First-principles data

[DLPNO-CCSD(T)/CBS//B3LYP-D4 plus ωB97M-V/SMD solvation] Si-Si bond cleavage in Si(SiH3)(OH)2-SiH3 (a cluster model of silicon) by OH⁻ in aqueous solution, 4 further explicit waters, etchant at 1 mol/L, associative path (remark: this method missed its lab check; in ωB97M-V/SMD it lies below a neighboring minimum, so is no barrier from that side): Gibbs energy of the second transition state relative to the separated reactants (Si-Si breaks, 25 °C) = 16.0 kJ/mol
[r2SCAN meta-GGA] substitutional Mg on an Ga site with added H near the amorphous HfO2/amorphous InGaZnO4 interface, 3.1 Å into the amorphous InGaZnO4 from interface 1 (remark: one site in one model; not checked against measurements): binding energy (positive if bound) relative to a free H atom (charge +1 before and after) = 3.55 eV, binding energy (positive if bound) relative to a free H atom (charge 0 before and after) = 4.61 eV
[DFT-LDA] polar orthorhombic (Pca21) ZrO2 with Ba on 6.25% of the cation sites and Nb on 12.5% of the cation sites, stress-free, one quasi-random Zr26Nb4Ba2O64 cell, single domain, axis 1 the long one and 3 along the polarization as counted from fluorite (remark: not checked against measurements): elastic constant C11 = 344 GPa, elastic constant C22 = 336 GPa, elastic constant C33 = 324 GPa, elastic constant C23 = 121 GPa, elastic constant C13 = 112 GPa, elastic constant C12 = 145 GPa
[HSE06 on r2SCAN geometries] amorphous In-Ga oxide (In:Ga = 1:5), Ga atom (neighbours O at 1.81, 1.82, 1.89 and 1.93 Å; nearest metal Ga at 2.79 Å; 2.06 Å from the defect) at an O vacancy (charge +2; the missing O was bonded to 3 Ga; nearest metals Ga at 1.7 Å, Ga at 2.1 Å, Ga at 2.2 Å, Ga at 2.5 Å and Ga at 3.3 Å) (remark: such values missed their lab check; a learned potential made the glass): quadrupole coupling C_Q of ⁷¹Ga = 25.4 MHz, field-gradient asymmetry η = 0.84
[r2SCAN meta-GGA] ScAl [Pm-3m], free-standing (111) slab, 1.07 nm thick,, 11 atomic layers, both faces Al-terminated, 300 K, current along [10-1], by projection on atomic spheres: share of the ballistic conductance (layer 1 from the top, Al) = 4.0 %, share of the ballistic conductance (layer 2 from the top, Sc) = 19.1 %, share of the ballistic conductance (layer 3 from the top, Al) = 1.5 %, share of the ballistic conductance (layer 4 from the top, Sc) = 15.4 %, share of the ballistic conductance (layer 5 from the top, Al) = 2.0 %, share of the ballistic conductance (layer 6 from the top, Sc) = 16.3 %
[r2SCAN meta-GGA] low-density a-InGaZnO4 (ρ = 4.75 g/cm³), O atom (bonded to 1 In, 1 Ga and 1 Zn; 3.77 Å from the defect) at an O vacancy holding two H (charge 0; as two H on metals; the missing O was bonded to 1 In and 3 Zn; nearest metals Zn at 1.8 Å, In at 1.9 Å, Zn at 2.0 Å, Zn at 3.2 Å and Zn at 3.2 Å) (remark: not checked against measurements; a learned potential made the glass; includes a lasting rearrangement of the glass; with the core hole its sign may differ): initial-state O 1s binding-energy shift (relative to its element's mean in the defect-free film) = 0.34 eV, initial-state O 1s binding-energy shift (relative to the same atom without the defect) = -0.14 eV
[LAK on r2SCAN geometries] I-doped SnO2 (P42/mnm, 2.08% of O sites substituted, 1.1×10²¹ cm⁻³), periodic array of neutral dopants, at the undoped r2SCAN lattice, site symmetry m, no spin-orbit coupling (remark: not checked against measurements; another form is close in energy, and other methods may prefer it; the Fermi level is uncertain): Fermi level above the conduction band edge = 1.254 eV
[r2SCAN meta-GGA] W2N [I4_1/amd], Co_i defect (remark: not checked against measurements; the host's order may not be its lowest; the ideal crystal is unstable in this method; a lower, disordered structure isn't counted): solution energy (against bulk Co) = 3.64 eV
[r2SCAN meta-GGA] a-In–Ga–Zn–O with cation ratio In:Ga:Zn = 2:3:1, 15 O atoms (those within 4 Å of the defect) at an O vacancy holding two H (charge 0; as two H on metals; the missing O was bonded to 1 In and 2 Ga; nearest metals Ga at 1.8 Å, In at 2.2 Å, Ga at 2.4 Å, Ga at 3.4 Å and Ga at 3.8 Å) (remark: not checked against measurements; a learned potential made the glass): mean initial-state O 1s binding-energy shift (relative to the same atoms without the defect) = -0.06 eV
[rev-vdW-DF2] reaction Ir(C2H4)2(acac)* → Ir(C2H4)2* + acac* on Ir(211) precovered with 2.2 Si per nm², 1.82 nm² cell, acac: acetylacetonate (remark: this method missed its lab check on clean surfaces' barriers; the clean surface's value is doubtful; it binds differently on the clean surface): energy of the transition state less that on the clean surface, both relative to the gas = 0.08 eV
[r2SCAN-D4//ωB97X-D3(BJ)] pre-reaction complex of the gas-phase protolysis IrCl3 + HN(CH3)2 → Ir(N(CH3)2)Cl2 + HCl, triplet (remark: not checked against measurements; strong spin-orbit coupling is left out): enthalpy at 298 K relative to the separated reactants = -186.7 kJ/mol
[r2SCAN meta-GGA] beta-Ga2O3 [C2/m], (Fe_Ga–Be_Ga) defect complex, charge +1, at a 4-fold site of Ga and a 6-fold site of Ga, C1 symmetry, local vibrational mode: the 2nd highest of 2 (remark: may lie within the host's longitudinal optical band): share of the mode's kinetic energy (on the defect's Be) = 0.58, share of the mode's kinetic energy (on an O 1.57 Å from the defect's Be, the higher in share of 2 such) = 0.09, share of the mode's kinetic energy (on an O 1.61 Å from the defect's Be) = 0.09, share of the mode's kinetic energy (on an O 1.57 Å from the defect's Be, the lower in share of 2 such) = 0.07
[harmonic transition-state theory on r2SCAN+rVV10//rev-vdW-DF2] the reaction CO* → C* + O* on Al/Cu-terminated θ-CuAl2(101) (remark: the same calculation in rev-vdW-DF2 missed its lab check on barriers; the surface itself rearranges): log10 of the backward rate constant in s⁻¹ (300 °C, per site at unit coverages) = -6.4
[r2SCAN meta-GGA] Ga-Zn-O in the amorphous phase (Ga:Zn at. ratio 2:1), O atom (bonded to 2 Ga and 1 Zn; to 2 Ga without the defect; 3.81 Å from the defect) at an O vacancy holding two H (charge 0; as two H on metals; the missing O was bonded to 2 Ga and 1 Zn; nearest metals Ga at 1.7 Å, Zn at 1.8 Å, Ga at 2.1 Å, Ga at 3.0 Å and Ga at 3.3 Å) (remark: not checked against measurements; a learned potential made the glass; with the core hole its sign may differ): initial-state O 1s binding-energy shift (relative to its element's mean in the defect-free film) = -0.77 eV, initial-state O 1s binding-energy shift (relative to the same atom without the defect) = 0.07 eV
[DD-RSH-CAM] C-type Dy2O3, Li_Dy defect, on the 8a site with 6 O neighbours at a mean 2.28 Å (remark: this charge state isn't settled): distance from the Li atom to its nearest neighbour, O (charge +3) = 1.89 Å, displacement of the Li atom from the lattice site (charge +3) = 0.66 Å, distance from the Li atom to its nearest neighbour, O (charge +2) = 1.94 Å, displacement of the Li atom from the lattice site (charge +2) = 0.77 Å, distance from the Li atom to its nearest neighbour, O (charge +1) = 1.91 Å, displacement of the Li atom from the lattice site (charge +1) = 0.70 Å
[r2SCAN-D4//ωB97X-D3(BJ)] encounter complex for gas-phase conversion of ScBr3 and SiH(CH3)3 into ScHBr2 and SiBr(CH3)3 by ligand exchange, singlet (remark: not checked against measurements): enthalpy at 298 K relative to the separated reactants = -75.2 kJ/mol